DFT results

We ran LDA on MgAgCd₂ [#225] (remark: without LO-TO splitting) and found that its top optical phonon is 240 cm⁻¹. When Zr₂WVO₈ [#65] (biaxial ε∥ = -1%, (001) plane) is calculated with GGA-PBEsol, the density of states within about 0.4 eV of the Fermi level is 0.454 states/eV per atom, the spin polarisation near the Fermi level is 75.75 %, the largest spin moment on one atom is 1.621 μB, the energy relative to the unstrained cell is 1.641 meV/atom and the mean in-plane stress, positive in tension is -1.887 GPa. In the lab, H2O (ice I (hexagonal), P63/mmc) shows a formation enthalpy of -292.72 kJ/mol (273 K). We ran LDA on ice XI (H₂O) and found that its energy of formation is -1.38 eV per atom. When Sn₂AlBiO₆ [#225] is calculated with SevenNet-l3i5 (machine-learned potential) (remark: without LO-TO splitting), the top optical phonon is 680 cm⁻¹. When Sn₂Pb₅Si [#156] is calculated with r²SCAN, the density of states within about 0.2 eV of the Fermi level is 0.249 states/eV per atom. When YFeO₃ [#221] is calculated with r²SCAN, the density of states within about 0.2 eV of the Fermi level is 0.328 states/eV per atom, the spin polarisation near the Fermi level is -43.91 % and the largest spin moment on one atom is 3.136 μB. When KLiAgI₃ [#25] is calculated with PW91, the theoretical band gap is 2.56 eV. When GaAlO3 [P21] (+1.5% uniaxial strain along [100]) is calculated with GGA-PBE, the volume is 14.3 Å³ per atom. We ran SevenNet-0+D3(BJ) (machine-learned potential) on ordered InGa₀.₅Al₀.₅O₃ [#146] (biaxial ε∥ = +4.5%, (101̄0) plane) and found that its energy relative to the unstrained cell is 34.58 meV/atom and its mean in-plane stress, positive in tension is 10.47 GPa. When sinoite (Si₂N₂O) (at a pressure of 5 GPa) is calculated with HSE, the theoretical smallest direct gap is 6.958 eV. When MnFe₃ [#123] (biaxial ε∥ = -2%, (110) plane) is calculated with GGA-PBE, the volume is 11.2 Å³ per atom. When PbZnSSe [#156] (uniaxial strain ε = -1.5% along [11̄00]) is calculated with PBE+D3(BJ), the lattice constant a is 3.879 Å, the lattice constant c is 15.23 Å, the density is 6.354 g/cm³, the mean distance to the nearest neighbour is 2.543 Å, the shortest distance from Se to its first shell of neighbours is 2.754 Å and the longest distance from Se to its first shell of neighbours is 2.806 Å.